{"formula": "Ag2 Cd1 Ga2 S8 Zn3", "sg": "P1", "case": "uniaxial strain ∥ [010]: -1.5%", "xc": "r2SCAN", "maximum distance from Cd to its first-shell neighbors [Å]": 2.537, "average transverse strain [%]": 0.490}
{"formula": "Cd2 Mg3 S3 Se2", "sg": "Imm2", "xc": "r2SCAN", "maximum distance from Cd to its first-shell neighbors [Å]": 2.636}